DFT-r2SCAN gives Sn [I4/m] a N_5s(E$_F$) of Sn in states/(eV·Sn atom) of 0.072 and a N_5p(E$_F$) of Sn in states/(eV·Sn atom) of 0.39.
r²SCAN+rVV10 predicts that RbKZn$_2$Sb$_2$ [P$\bar{3}$m1] has an energy separation ΔE to the next valence band of 0.00 eV.
DFT-r2SCAN gives Cu$_3$ZnW$_4$O$_{16}$ [P1] a volume per atom of 11.1 Å³ per atom.
DFT-r2SCAN predicts that BaAu$_5$In$_2$ [Immm] has an EFG V$_{zz}$ (Ba) of 7.63 ×10²¹ V/m², an asymmetry parameter of the electric field gradient at Ba of 0.45, a magnitude of C$_Q$(Ba) of 43.5 MHz, a maximum barium nuclear quadrupole resonance (NQR) frequency of 22.5 MHz, an EFG V$_{zz}$ (In) of 12.5 ×10²¹ V/m² and an asymmetry parameter of the electric field gradient at In of 0.85.
r²SCAN shifted to the HSE06 gap gives Am(CN2)Cl [P21/m] a refractive index at 589 nm at 4° to the c axis of 2.53, a refractive index n along [010] at λ = 589 nm of 2.69 and a 589 nm index of refraction with vibration direction approximately normal to (100) of 3.27.
DFT-r2SCAN gives Ag5SbS4 [Immm] a formation energy of -0.08 eV atom⁻¹.
DFT-r2SCAN gives Mg$_7$Bi [Fm$\bar{3}$m] a bare plasma frequency ω$_{pl}$ of 5.83 eV, a root-mean-square Fermi velocity of 8.79 ×10⁵ m/s and a resistivity–mean free path product (ρλ) of 13.5 ×10⁻¹⁶ Ω m².
DFT-r2SCAN gives LaPd$_2$Sn [Pnma] an EFG V$_{zz}$ (La) of 3.37 ×10²¹ V/m², an asymmetry parameter of the electric field gradient at La of 0.17, a magnitude of C$_Q$(La) of 16.8 MHz, a maximum lanthanum nuclear quadrupole resonance (NQR) frequency of 3.59 MHz, an EFG V$_{zz}$ (Pd) of 9.06 ×10²¹ V/m² and an asymmetry parameter of the electric field gradient at Pd of 0.91.
DFT-r2SCAN gives Sc$_2$AuZn$_3$ [Fmmm] a R at λ = 450 nm of 46 %, a R at λ = 550 nm of 48 %, a R at λ = 633 nm of 58 % and a R at λ = 650 nm of 60 %.
r²SCAN+rVV10 gives Na$_3$Pm$_3$HfS$_8$ [R$\bar{3}$m] a magnitude of C$_Q$(Hf) of 43.3 MHz and a maximum hafnium nuclear quadrupole resonance (NQR) frequency of 9.27 MHz.
DFT-r2SCAN gives ThCuSi [P$\bar{6}$m2] a N_6d(E$_F$) of Th in states/(eV·Th atom) of 1.11, a N_5f(E$_F$) of Th in states/(eV·Th atom) of 0.19, a N_3d(E$_F$) of Cu in states/(eV·Cu atom) of 0.11 and a N_3p(E$_F$) of Si in states/(eV·Si atom) of 0.17.
r²SCAN+rVV10 gives potassium tetraselenoantimonate [R3c] a C11 of 22.6 GPa, a C12 of 13.1 GPa, a C13 of 14.6 GPa, a C33 of 28.0 GPa, a C44 of 9.6 GPa and a C14 of 2.3 GPa.
r²SCAN+U+rVV10 gives Fe(NO$_3$)$_3$·5H$_2$O [P$\bar{1}$] an effective hole mass along a direction 4 degrees from the crystallographic b axis of 7.6 m_e.
DFT-r2SCAN gives NdIrGe [Pnma] a C44 of 61.6 GPa, a C55 of 39.8 GPa and a C66 of 35.5 GPa.
r²SCAN+rVV10 gives C$_{30}$H$_{22}$Cl$_2$CuN$_2$O$_{12}$ [P$\bar{1}$] a d$_{NN}$(N–H) of 1.02 Å, a d$_{NN}$(H–C) of 1.08 Å, a d$_{NN}$(C–O) of 1.26 Å, a NN C–C separation of 1.37 Å, a d$_{NN}$(O–Cl) of 1.44 Å and a d$_{NN}$(Cu–O) of 1.95 Å.
DFT-r2SCAN gives Ac$_2$TeSF$_2$ [P$\bar{3}$m1] an energy above hull (E$_{hull}$) of 8 meV atom⁻¹, an E$_{coh}$ of 5.66 eV atom⁻¹, a crystallographic density D$_x$ of 7.53 g/cm^3 and a ΔH$_f$ (incl. SOC) of -3.312 eV atom⁻¹.
DFT-r2SCAN predicts that ScZr6In [P4/mmm] has a N_3d(E$_F$) of Sc in states/(eV·Sc atom) of 0.78, a N_4d(E$_F$) of Zr in states/(eV·Zr atom) of 1.01, a N_5s(E$_F$) of In in states/(eV·In atom) of 0.044 and a N_5p(E$_F$) of In in states/(eV·In atom) of 0.40.
DFT-r2SCAN predicts that Ba2BiCuO6 [I4/mmm] has a lightness in the CIE L*a*b* color space of 60, a redness (a*) of 3, a CIE b* of 17 and a chroma (C*$_{ab}$) of 17.
r²SCAN+rVV10 predicts that (NH$_4$)$_2$(N$_2$H$_6$)(SO$_4$)$_2$ [P$\bar{1}$] has a K/G of 2.25, a longitudinal elastic wave velocity (v$_l$) of 4.78 km/s, a transverse acoustic velocity of 2.52 km/s, a Debye-averaged speed of sound of 2.82 km/s, a θ$_{Debye}$ of 422 K and a minimum phonon thermal conductivity of 1.4 W/m·K.
r²SCAN+U gives CaMg6NiO8 [P4/mmm] a magnitude of C$_Q$(Ni) of 27.0 MHz and a maximum nickel nuclear quadrupole resonance (NQR) frequency of 13.5 MHz.
DFT-r2SCAN gives ZrNb$_2$AlB$_8$ [P6/mmm] a volume-specific absorption cross-section σ$_{abs}$/V of a small sphere in H₂O (400–700 nm) of 13 μm²/μm³ and a volume-specific absorption cross-section σ$_{abs}$/V of a small sphere in H₂O (700–1350 nm) of 5.4 μm²/μm³.
DFT-r2SCAN predicts that MgPd$_{14}$Zn [P4/mmm] has a ħω_p (intraband, unscreened) of 5.04 eV, a minimum Drude plasma frequency over polarization directions of 4.52 eV, a plasmonic FOM (−Re ε/Im ε) at 633 nm of 0.74, a fraction of incident sunlight absorbed by an opaque specimen of 28 %, a light transmittance τ$_v$ of a 10 nm layer of 24 % and a spectral width of the hyperbolic regime of 0.00 eV.
r²SCAN+rVV10 predicts that MgBeTe2 [Pmn21] has a hole eff. mass (a direction) of 0.24 m_e, a m$_h$* along c of 1.0 m_e and a hole eff. mass (b direction) of 10 m_e.
r²SCAN+rVV10 predicts that Rb2TiI4Br2 [C2/m] has a volume per atom of 36.5 Å³ per atom.
DFT-r2SCAN predicts that Sr$_2$Ni$_4$ZnAs$_3$ [P$\bar{4}$m2] has a d$_{NN}$(Ni–As) of 2.40 Å, a d$_{NN}$(Ni–Zn) of 2.40 Å and a d$_{NN}$(Sr–As) of 3.18 Å.
DFT-r2SCAN predicts that gadolinium chloride [P6$_3$/m] has a mean Bader charge on gadolinium atoms of 2.13 e and a mean Bader charge on chlorine atoms of -0.71 e.
DFT-r2SCAN predicts that AcCuZnP$_2$ [P3m1] has an EFG V$_{zz}$ (Ac) of -6.78 ×10²¹ V/m², an asymmetry parameter of the electric field gradient at Ac of 0.00, an EFG V$_{zz}$ (Cu) of 2.57 ×10²¹ V/m², an asymmetry parameter of the electric field gradient at Cu of 0.00, a magnitude of C$_Q$(Cu) of 13.6 MHz and a maximum copper nuclear quadrupole resonance (NQR) frequency of 6.82 MHz.
r²SCAN+U shifted to the HSE06 gap predicts that MgCrF6 [R-3] has a long-wavelength index of refraction of 1.58, an ion-clamped dielectric constant of 2.49, a n(589 nm) of 1.61, a Δn(λ → ∞) of 0.004, a birefringence (λ = 589 nm) of 0.005 and a V-number of 22.
DFT-r2SCAN gives Zr$_3$RuRh$_2$Ga$_3$ [P$\bar{6}$2m] a mean Bader atomic volume of zirconium of 13.7 Å³, a mean Bader atomic volume of ruthenium of 19.8 Å³, a mean Bader atomic volume of rhodium of 21.4 Å³ and a mean Bader atomic volume of gallium of 15.8 Å³.
DFT-r2SCAN gives Zr2Pt2In [P4/mbm] a theoretical band-gap energy of 0.00 eV.
DFT-r2SCAN gives La$_2$YAl [P4mm] a worst-axis ρ$_{0λ}$ of 79.9 ×10⁻¹⁶ Ω m².
DFT-HSE06 gives Ga(SH)S [Pna2$_1$] a theoretical band-gap energy of 3.79 eV.